ωB97M-V without VV10//ωB97X-D3(BJ) gives gaseous CoEt(CO)3 (name: tricarbonyl(ethyl)cobalt) a permanent electric dipole moment of 2.28 D.

ωB97X-D3(BJ) gives gaseous FeH2(CO)4 a magnitude of the dipole moment of 0.67 D.

ωB97M-V without VV10//ωB97X-D3(BJ) gives gaseous Cp (name: cyclopentadienyl radical) a permanent electric dipole moment of 0.08 D.

scalar-relativistic r2SCAN predicts that the nitrogen–zinc neutral-atom pair in isolation (lowest state found, a positive value means Zn is the positive end of the dipole) has an electric dipole moment μ(r = 0.9 Å) of 1.14 D, an electric dipole moment μ(r = 1 Å) of 1.75 D, an electric dipole moment μ(r = 1.1 Å) of 1.44 D, an electric dipole moment μ(r = 1.2 Å) of 2.21 D, an electric dipole moment μ(r = 1.3 Å) of 2.81 D and an electric dipole moment μ(r = 1.4 Å) of 3.24 D.

ωB97M-V without VV10//ωB97X-D3(BJ) gives gaseous SF4 (name: sulfur tetrafluoride) a permanent electric dipole moment of 0.69 D.

PBE0-D3(BJ) gives gaseous AlCl(OH)2 a permanent electric dipole moment of 1.71 D, a HOMO energy level of -9.29 eV, a computed HOMO/LUMO gap, ΔEH-L of 8.18 eV, an E_ZPE of 76.9 kJ/mol, a standard molar entropy at 298 K of 319 J/(mol K) and a harmonic IR peak position of the most intense band of 648 cm⁻¹.

PBE0-D3(BJ) gives gaseous Mo(C6H6)(CO)3 a permanent electric dipole moment of 5.93 D, a HOMO energy level of -6.12 eV, a computed HOMO/LUMO gap, ΔEH-L of 4.68 eV, an E_ZPE of 336.4 kJ/mol, a standard molar entropy at 298 K of 447 J/(mol K) and a harmonic IR peak position of the most intense band of 2028 cm⁻¹.

scalar-relativistic r2SCAN predicts that the niobium–tin neutral-atom pair in isolation (lowest state found, a positive value means Sn is the positive end of the dipole) has an electric dipole moment μ(r = 1.4 Å) of -2.42 D, an electric dipole moment μ(r = 1.5 Å) of -2.43 D, an electric dipole moment μ(r = 1.6 Å) of -2.30 D, an electric dipole moment μ(r = 1.8 Å) of -1.34 D, an electric dipole moment μ(r = 2 Å) of -1.96 D and an electric dipole moment μ(r = 2.2 Å) of -2.40 D.

scalar-relativistic r2SCAN predicts that the chromium–strontium neutral-atom pair in isolation (lowest state found, a positive value means Sr is the positive end of the dipole) has an electric dipole moment μ(r = 0.25 Å) of 0.91 D, an electric dipole moment μ(r = 0.3 Å) of 1.39 D, an electric dipole moment μ(r = 0.35 Å) of 1.90 D, an electric dipole moment μ(r = 0.4 Å) of 2.56 D, an electric dipole moment μ(r = 0.45 Å) of 1.58 D and an electric dipole moment μ(r = 0.5 Å) of 2.57 D.

ωB97M-V without VV10//ωB97X-D3(BJ) predicts that gaseous Si(NMe2)3(NEtMe) (name: tris(dimethylamino)(ethylmethylamino)silane) has a permanent electric dipole moment of 0.09 D.

ωB97M-V without VV10//ωB97X-D3(BJ) predicts that gaseous B(SiMe3)Cl2 (name: dichloro(trimethylsilyl)borane) has a permanent electric dipole moment of 1.50 D.

scalar-relativistic r2SCAN gives the sulfur–tungsten neutral-atom pair in isolation (lowest state found, a positive value means W is the positive end of the dipole) an electric dipole moment μ(r = 2 Å) of 2.96 D.